| crystal | case | theory | remark | result |
|---|---|---|---|---|
| amorphous HfO$_2$ with 6.7 OH per 100 Å² of surface | reaction OH* + OctPO3H2 → C8H18O3P* + H2O (with further changes of bonds; OctPO3H2 = octylphosphonic acid), 2.39 nm² supercell | HSE06-D3(BJ)//r²SCAN+rVV10 | not checked against measurements; one patch of a glass that a learned potential made; other bonds change too | overall reaction energy, separated reactants to separated products -2.73 eV |
| pristine Cu(110) | reaction [C4H9S]* + HfCl4 → Cl* + [C4H9S]HfCl3 at a full inhibitor layer of butanethiol (bound by BuSH → C4H9S* + ½ H2; 5.6 per nm²), 1.08 nm² supercell | rev-vdW-DF2//r²SCAN+rVV10 | not checked against measurements | overall reaction energy, separated reactants to separated products 0.93 eV |
| wurtzite-type CoO(0001) surface with a bridging OH coverage of 5.7 nm⁻² (model of the native oxide of Co) | reaction O-H* + Ru(cymene)(chd) → O-Ru(cymene)(chd·H)* (Ru(cymene)(chd) = (1,3-cyclohexadiene)(p-cymene)ruthenium), 1.40 nm² supercell | optB88-vdW//r²SCAN+rVV10 | not checked against measurements; this method nearly closes the oxide's gap | ΔE, separated reactants → adsorbed products -1.05 eV |
| OH-terminated disordered RuO$_2$ layer on Ru(0001) at 3.8 OH/nm², modelling native ruthenium oxide | reaction O-H* + Ta(NMe2)5 → O-Ta(NMe2)4* + HNMe2 (Ta(NMe2)5 = pentakis(dimethylamido)tantalum), 1.57 nm² supercell | r²SCAN+rVV10 | not checked against measurements; one patch of a glass that a learned potential made | ΔE, separated reactants → adsorbed products -2.83 eV; reaction energy from the separated reactants to the separated products, with the surface annealed -2.76 eV |
| Si-H-terminated α-cristobalite SiO$_2$(101) (4.9 groups/nm²) | reaction HfCp(NMe2)3 → Hf(C5H5)(NMe2)2* + NMe2* (opening one of the surface's Si-O bonds; HfCp(NMe2)3 = (cyclopentadienyl)tris(dimethylamido)hafnium), 1.63 nm² supercell | optB88-vdW//r²SCAN+rVV10 | not checked against measurements | ΔE, separated reactants → adsorbed products -0.12 eV |
| Si0.5Ge0.5(100), with OH on each dimer's Si and H on its Ge, on alternate sides of the row | reaction Ru(tmm)(CO)3 → Ru(tmm)(CO)2* + CO (Ru(tmm)(CO)3 = tricarbonyl(trimethylenemethane)ruthenium) at a full inhibitor layer of (dimethylamino)trimethylsilane (bound by SiMe3(NMe2) + H* → SiC3H9* + C2H7N; 3.3 per nm²), less one molecule per cell,, 1.22 nm² cell | r²SCAN+rVV10 | not checked against measurements; one random arrangement of the alloy | overall reaction energy, separated reactants to separated products 1.02 eV |
| clean (100) surface of TiN | reaction Ru(tmm)(CO)3 → Ru(tmm)(CO)2* + CO* (Ru(tmm)(CO)3 = tricarbonyl(trimethylenemethane)ruthenium) at a full inhibitor layer of iodoethane (bound by EtI → C2H5* + I*; 1.7 per nm²), less one molecule per cell,, 1.78 nm² supercell | rev-vdW-DF2//r²SCAN+rVV10 | not checked against measurements | ΔE, separated reactants → adsorbed products -1.37 eV |
| clean (100) surface of TiC | reaction [C4H9S]* + Ru(EtCp)2 → EtCp* + [C4H9S]Ru(EtCp) (Ru(EtCp)2 = bis(ethylcyclopentadienyl)ruthenium) at a full inhibitor layer of butanethiol (bound by BuSH → C4H9S* + H*; 2.5 per nm²), less one molecule per cell,, 1.21 nm² supercell | rev-vdW-DF2//r²SCAN+rVV10 | not checked against measurements | overall reaction energy, separated reactants to separated products 2.10 eV |